Relaxed structures from a DFT study of SiH2CH3 adsorbed on Si-terminated tetragonal MoSi2(112) precovered with 8.1 Cl per nm²

They can include metastable forms and reference structures, such as a clean host or a free molecule. Learned potentials proposed many of the starting structures, and made any amorphous part.

A slab (CCl10H5Mo24Si61), relaxed in rev-vdW-DF2 with the first 48 atoms held:
101
Lattice="12.8556 0 0 -3.222 9.6417 0 0 0 25" pbc="T T F"
Si 3.178 3.18 6
Si 9.606 3.18 6
Si -0.039 6.394 6
Si 6.389 6.394 6
Si 3.172 9.608 6
Si 9.6 9.608 6
Si 5.609 2.397 6.673
Si 12.036 2.397 6.673
Si 2.392 5.611 6.673
Si 8.82 5.611 6.673
Si -0.825 8.825 6.673
Si 5.603 8.825 6.673
Mo 1.581 1.583 7.321
Mo 8.009 1.583 7.321
Mo 4.793 4.797 7.321
Mo 11.22 4.797 7.321
Mo 1.576 8.011 7.321
Mo 8.004 8.011 7.321
Si 3.982 0.769 7.968
Si 10.41 0.769 7.968
Si 0.765 3.983 7.968
Si 7.193 3.983 7.968
Si 3.977 7.197 7.968
Si 10.404 7.197 7.968
Si 3.196 3.199 8.641
Si 9.624 3.199 8.641
Si -0.02 6.413 8.641
Si 6.407 6.413 8.641
Si 3.191 9.627 8.641
Si 9.619 9.627 8.641
Mo 5.597 2.385 9.289
Mo 12.024 2.385 9.289
Mo 2.38 5.599 9.289
Mo 8.808 5.599 9.289
Mo -0.836 8.813 9.289
Mo 5.591 8.813 9.289
Si 1.57 1.571 9.937
Si 7.997 1.571 9.937
Si 4.781 4.785 9.937
Si 11.209 4.785 9.937
Si 1.564 7.999 9.937
Si 7.992 7.999 9.937
Si 4 0.787 10.609
Si 10.428 0.787 10.609
Si 0.784 4.001 10.609
Si 7.212 4.001 10.609
Si 3.995 7.215 10.609
Si 10.423 7.215 10.609
Mo 3.167 3.17 11.198
Mo 9.608 3.183 11.241
Mo 3.178 9.619 11.231
Mo 9.608 9.616 11.223
Mo -0.026 6.402 11.267
Mo 6.401 6.399 11.279
Si -0.814 8.837 11.872
Si 5.595 8.834 11.904
Si 5.567 2.419 11.978
Si 12.012 2.416 11.992
Si 2.405 5.596 12
Si 8.813 5.613 11.998
Si 1.575 1.613 12.672
Si 8.014 1.608 12.664
Si -1.586 4.846 12.705
Si 1.618 8.025 12.666
Si 8.025 8.027 12.656
Si 4.773 4.801 12.788
Mo 10.417 0.782 13.138
Mo -2.396 7.293 13.137
Mo 4.037 7.276 13.138
Mo 3.993 0.795 13.174
Mo 0.846 4 13.221
Mo 7.236 3.989 13.222
Si 12.745 0.02 13.756
Si 3.247 3.242 13.777
Si 9.609 3.393 13.754
Si -0.092 6.608 13.793
Si 6.346 6.582 13.82
Si 3.154 9.63 13.772
Si -1.056 9.216 14.47
Si 5.461 9.124 14.551
Si 10.961 2.051 15.12
Si 7.96 5.426 15.098
Si 1.511 5.521 15.085
Si 4.651 1.483 15.447
Cl 6.453 2.809 15.407
Cl 0.058 2.906 15.43
Cl 3.358 6.514 15.463
Cl 9.762 6.527 15.455
Cl -1.264 9.054 16.559
H 8.226 9.122 16.558
Cl 3.481 2.677 16.771
Cl 5.378 0.089 16.855
Si 5.739 8.801 16.917
Cl 10.204 2.37 17.031
Cl 7.449 5.222 17.103
Cl 0.842 5.533 17.056
H 5.128 7.49 17.288
C 7.571 8.791 17.379
H 8.213 0.235 17.625
H 7.88 7.777 17.66
H 7.744 9.461 18.232

A slab (CCl10H5Mo24Si61), relaxed in rev-vdW-DF2 with the first 48 atoms held:
101
Lattice="12.8556 0 0 -3.222 9.6417 0 0 0 25" pbc="T T F"
Si 3.178 3.18 6
Si 9.606 3.18 6
Si -0.039 6.394 6
Si 6.389 6.394 6
Si 3.172 9.608 6
Si 9.6 9.608 6
Si 5.609 2.397 6.673
Si 12.036 2.397 6.673
Si 2.392 5.611 6.673
Si 8.82 5.611 6.673
Si -0.825 8.825 6.673
Si 5.603 8.825 6.673
Mo 1.581 1.583 7.321
Mo 8.009 1.583 7.321
Mo 4.793 4.797 7.321
Mo 11.22 4.797 7.321
Mo 1.576 8.011 7.321
Mo 8.004 8.011 7.321
Si 3.982 0.769 7.968
Si 10.41 0.769 7.968
Si 0.765 3.983 7.968
Si 7.193 3.983 7.968
Si 3.977 7.197 7.968
Si 10.404 7.197 7.968
Si 3.196 3.199 8.641
Si 9.624 3.199 8.641
Si -0.02 6.413 8.641
Si 6.407 6.413 8.641
Si 3.191 9.627 8.641
Si 9.619 9.627 8.641
Mo 5.597 2.385 9.289
Mo 12.024 2.385 9.289
Mo 2.38 5.599 9.289
Mo 8.808 5.599 9.289
Mo -0.836 8.813 9.289
Mo 5.591 8.813 9.289
Si 1.57 1.571 9.937
Si 7.997 1.571 9.937
Si 4.781 4.785 9.937
Si 11.209 4.785 9.937
Si 1.564 7.999 9.937
Si 7.992 7.999 9.937
Si 4 0.787 10.609
Si 10.428 0.787 10.609
Si 0.784 4.001 10.609
Si 7.212 4.001 10.609
Si 3.995 7.215 10.609
Si 10.423 7.215 10.609
Mo 3.176 3.183 11.197
Mo -0.028 6.399 11.241
Mo 3.174 9.622 11.248
Mo 9.617 9.623 11.231
Mo 9.625 3.166 11.255
Mo 6.391 6.421 11.309
Si 5.524 8.885 11.833
Si 2.44 5.592 11.908
Si -0.812 8.834 11.872
Si 5.571 2.411 11.972
Si 12.021 2.4 12.013
Si 8.782 5.585 12.033
Si 8.163 8.033 12.479
Si -1.6 4.812 12.648
Si 1.574 1.623 12.719
Si 8.022 1.62 12.656
Si 4.838 4.796 12.708
Si 1.534 7.985 12.777
Mo -2.39 7.283 13.144
Mo 10.439 0.73 13.195
Mo 3.998 0.79 13.177
Mo 7.235 3.957 13.206
Mo 0.865 4.059 13.176
Mo 3.968 7.259 13.196
Si 3.254 3.253 13.742
Si 12.811 0.044 13.788
Si 9.565 3.435 13.787
Si -0.158 6.435 13.774
Si 3.095 9.597 13.795
Si 6.382 7.502 13.873
Si 2.067 5.966 14.547
Si -0.988 9.153 14.486
Si 5.287 9.576 14.745
Si 7.592 5.708 14.995
Si 11.056 2.189 15.081
Si 4.638 1.536 15.445
Cl 6.448 2.839 15.434
Cl 0.092 3.191 15.442
Cl 9.569 6.574 15.414
Cl 4.16 6.057 15.456
Cl 1.288 6.257 16.511
Cl -1.256 9.022 16.564
Cl 3.422 2.717 16.725
H 7.936 9.053 16.774
Cl 5.325 0.144 16.869
Cl 10.322 2.481 17.014
Cl 7.119 5.487 17.025
Si 5.435 9.231 17.124
H 4.593 8.041 17.436
C 7.234 8.934 17.615
H 8.072 0.784 17.788
H 7.35 7.916 18.003
H 10.749 0.008 18.395

A slab (CCl10H5Mo24Si61), relaxed in rev-vdW-DF2 with the first 48 atoms held:
101
Lattice="12.8556 0 0 -3.222 9.6417 0 0 0 25" pbc="T T F"
Si 3.178 3.18 6
Si 9.606 3.18 6
Si -0.039 6.394 6
Si 6.389 6.394 6
Si 3.172 9.608 6
Si 9.6 9.608 6
Si 5.609 2.397 6.673
Si 12.036 2.397 6.673
Si 2.392 5.611 6.673
Si 8.82 5.611 6.673
Si -0.825 8.825 6.673
Si 5.603 8.825 6.673
Mo 1.581 1.583 7.321
Mo 8.009 1.583 7.321
Mo 4.793 4.797 7.321
Mo 11.22 4.797 7.321
Mo 1.576 8.011 7.321
Mo 8.004 8.011 7.321
Si 3.982 0.769 7.968
Si 10.41 0.769 7.968
Si 0.765 3.983 7.968
Si 7.193 3.983 7.968
Si 3.977 7.197 7.968
Si 10.404 7.197 7.968
Si 3.196 3.199 8.641
Si 9.624 3.199 8.641
Si -0.02 6.413 8.641
Si 6.407 6.413 8.641
Si 3.191 9.627 8.641
Si 9.619 9.627 8.641
Mo 5.597 2.385 9.289
Mo 12.024 2.385 9.289
Mo 2.38 5.599 9.289
Mo 8.808 5.599 9.289
Mo -0.836 8.813 9.289
Mo 5.591 8.813 9.289
Si 1.57 1.571 9.937
Si 7.997 1.571 9.937
Si 4.781 4.785 9.937
Si 11.209 4.785 9.937
Si 1.564 7.999 9.937
Si 7.992 7.999 9.937
Si 4 0.787 10.609
Si 10.428 0.787 10.609
Si 0.784 4.001 10.609
Si 7.212 4.001 10.609
Si 3.995 7.215 10.609
Si 10.423 7.215 10.609
Mo 3.181 3.179 11.22
Mo 9.608 3.186 11.25
Mo 3.177 9.62 11.23
Mo 9.603 9.612 11.21
Mo -0.014 6.419 11.293
Mo 6.404 6.396 11.281
Si 2.386 5.616 11.864
Si -0.818 8.82 11.892
Si 5.609 8.838 11.9
Si 5.581 2.381 11.981
Si 12.031 2.412 11.992
Si 8.799 5.613 12.01
Si 1.535 1.593 12.714
Si 8.019 1.597 12.663
Si 11.235 4.811 12.663
Si 1.599 8.007 12.666
Si 8.021 8.015 12.671
Si 4.803 4.791 12.751
Mo 4.002 7.228 13.098
Mo -2.383 7.29 13.146
Mo 3.996 0.773 13.187
Mo 10.422 0.792 13.154
Mo 0.863 4.049 13.168
Mo 7.218 3.977 13.229
Si 12.727 0.02 13.741
Si 3.264 3.122 13.76
Si 9.592 3.357 13.774
Si 3.147 9.549 13.769
Si 6.301 6.57 13.853
Si -0.165 6.262 13.97
Si 2.796 5.406 14.413
Si -1.112 9.246 14.482
Si 5.452 9.087 14.552
Si 11.088 2.129 15.103
Si 7.959 5.386 15.109
Cl 6.461 2.722 15.414
Si 4.691 1.325 15.486
Cl 0.096 3.19 15.457
Cl 9.72 6.547 15.455
Cl 0.174 6.694 16.015
Cl 3.189 5.593 16.45
Cl -1.621 9.417 16.53
H 8.168 9.118 16.639
Cl 2.234 9.49 16.781
Cl 3.583 2.42 16.881
Si 5.674 8.833 16.924
Cl 10.349 2.341 17.037
Cl 7.465 5.149 17.109
H 4.95 7.59 17.315
C 7.492 8.729 17.415
H 8.226 0.367 17.547
H 7.776 7.69 17.616
H 7.664 9.319 18.327

A slab (Cl10Mo24Si60), relaxed in rev-vdW-DF2 with the first 48 atoms held:
94
Lattice="12.8556 0 0 -3.222 9.6417 0 0 0 25" pbc="T T F"
Si 3.178 3.18 6
Si 9.606 3.18 6
Si -0.039 6.394 6
Si 6.389 6.394 6
Si 3.172 9.608 6
Si 9.6 9.608 6
Si 5.609 2.397 6.673
Si 12.036 2.397 6.673
Si 2.392 5.611 6.673
Si 8.82 5.611 6.673
Si -0.825 8.825 6.673
Si 5.603 8.825 6.673
Mo 1.581 1.583 7.321
Mo 8.009 1.583 7.321
Mo 4.793 4.797 7.321
Mo 11.22 4.797 7.321
Mo 1.576 8.011 7.321
Mo 8.004 8.011 7.321
Si 3.982 0.769 7.968
Si 10.41 0.769 7.968
Si 0.765 3.983 7.968
Si 7.193 3.983 7.968
Si 3.977 7.197 7.968
Si 10.404 7.197 7.968
Si 3.196 3.199 8.641
Si 9.624 3.199 8.641
Si -0.02 6.413 8.641
Si 6.407 6.413 8.641
Si 3.191 9.627 8.641
Si 9.619 9.627 8.641
Mo 5.597 2.385 9.289
Mo 12.024 2.385 9.289
Mo 2.38 5.599 9.289
Mo 8.808 5.599 9.289
Mo -0.836 8.813 9.289
Mo 5.591 8.813 9.289
Si 1.57 1.571 9.937
Si 7.997 1.571 9.937
Si 4.781 4.785 9.937
Si 11.209 4.785 9.937
Si 1.564 7.999 9.937
Si 7.992 7.999 9.937
Si 4 0.787 10.609
Si 10.428 0.787 10.609
Si 0.784 4.001 10.609
Si 7.212 4.001 10.609
Si 3.995 7.215 10.609
Si 10.423 7.215 10.609
Mo 3.165 3.175 11.205
Mo 3.173 9.616 11.224
Mo 9.604 9.616 11.229
Mo 9.614 3.175 11.268
Mo -0.029 6.399 11.271
Mo 6.401 6.395 11.261
Si 5.618 8.803 11.818
Si -0.815 8.838 11.872
Si 5.566 2.426 11.981
Si 12.021 2.417 11.973
Si 2.402 5.597 11.995
Si 8.82 5.61 12.004
Si 7.99 1.637 12.64
Si 1.567 1.616 12.691
Si -1.6 4.835 12.717
Si 1.604 8.016 12.665
Si 8.038 8.012 12.651
Si 4.773 4.801 12.793
Mo 10.438 0.763 13.146
Mo -2.391 7.29 13.139
Mo 4.035 7.292 13.149
Mo 3.986 0.805 13.176
Mo 0.839 4.008 13.235
Mo 7.244 3.999 13.23
Si 6.284 0.022 13.765
Si 12.771 0.011 13.766
Si 3.245 3.257 13.79
Si 9.61 3.372 13.822
Si -0.089 6.588 13.796
Si 6.34 6.563 13.778
Si 5.344 9.248 14.214
Si -1.034 9.198 14.475
Si 10.998 1.982 15.144
Si 1.534 5.536 15.096
Si 7.925 5.499 15.101
Cl 6.421 2.886 15.426
Si 4.649 1.518 15.454
Cl 0.033 2.941 15.458
Cl 3.39 6.528 15.491
Cl 9.749 6.557 15.467
Cl -1.201 9.021 16.563
Cl 5.488 0.13 16.824
Cl 3.461 2.636 16.813
Cl 10.378 1.744 17.097
Cl 7.283 5.479 17.077
Cl 0.852 5.554 17.063
